Computed values

- calcium zinc germanide CaZn₂Ge₂ [No. 139], (112)-oriented surface, top layer Ge, then CaZn₂: r²SCAN surface energy per unit area 0.6 J/m^2